[WC] Zr4In3 (space group P6/mmm): energy of formation = -0.32 eV per atom
[hybrid DFT (HSE06)] tetragonal Al3PtSr (space group I4mm): energy of formation = -0.73 eV per atom
[DFT (r2SCAN)] rhombohedral Al2InN4Sc (space group R-3m): hole mass (harmonic mean over directions) = 0.696 m_e
[DFT (r2SCAN)] rhombohedral AsCuSiTe (space group R3m): volume = 23.4 Å³ per atom
[DFT (PBEsol)] orthorhombic O3VZn (space group Cmcm): shear modulus (Hill average) = 27.93 GPa, Young's modulus (Hill average) = 78.22 GPa, largest spin moment on one atom = 0.755 μB, Poisson's ratio (Hill average) = 0.400, longitudinal speed of sound in a polycrystal = 6.516 km/s, transverse speed of sound in a polycrystal = 2.660 km/s
[SevenNet-l3i5 (machine-learned potential)] rhombohedral CdHg4SeTe4 (space group R3m), +1.5% (11-20) biaxial strain: energy relative to the unstrained cell = 2.829 meV/atom, mean in-plane stress, positive in tension = 0.847 GPa
[DFT (LDA)] cubic F6K2MgZn (space group Fm-3m): volume = 12.2 Å³ per atom
[r²SCAN+rVV10] orthorhombic CMoNTa (space group Imm2) (remark: doubtful: it includes the strain energy of another functional's geometry): energy of formation = -0.78 eV per atom